formula; symmetry; case; lab value; functional; result
HfZrCN; R3m; -2.25% (0001) biaxial strain; -; GGA-PBEsol; "electronic density of states near the Fermi level (within about 0.2 eV) 0.241 states/eV per atom; ⟨vF⟩ 8.362 10⁵ m/s; energy relative to the unstrained structure 21.36 meV/atom; average in-plane stress (tensile positive) -13.03 GPa"
LiPdAl2; Fm-3m; -; -; SCAN; "electronic density of states near the Fermi level (within about 0.2 eV) 0.213 states/eV per atom; ⟨vF⟩ 11.18 10⁵ m/s"
SrCu2O3; Cmmm; -2.4% biaxial strain in the (010) plane; -; r²SCAN; "electronic density of states near the Fermi level (within about 0.2 eV) 0.313 states/eV per atom; energy relative to the unstrained structure 9.420 meV/atom; average in-plane stress (tensile positive) -4.696 GPa"
PdFe; Pm-3m; in the unit cell of CoFe; unstrained PdFe (CuAu type, P4/mmm): ordered moment = 2.9 μB (for Fe, ordered state); PW91; "electronic density of states near the Fermi level (within about 0.2 eV) 1.284 states/eV per atom; ⟨vF⟩ 3.283 10⁵ m/s; spin polarisation near the Fermi level -72.16 %; largest on-site spin moment 2.686 μB"